Calculated properties

formula  system  method  remark  activation energy (Ea) relative to the adsorbed reactant state [eV]  activation barrier for the back reaction starting from separately adsorbed products [eV]  energy of the activated complex relative to the reactant in the gas phase [eV]
reaction Si2H6* → 2 SiH3* on Si-terminated tetragonal MoSi2(112) precovered with 2.4 (CH3)3CN per nm²  cell cross-section 1.65 nm^2  r²SCAN+rVV10//rev-vdW-DF2  the same calculation in rev-vdW-DF2 missed its lab check on clean surfaces' barriers  1.25  2.11  0.91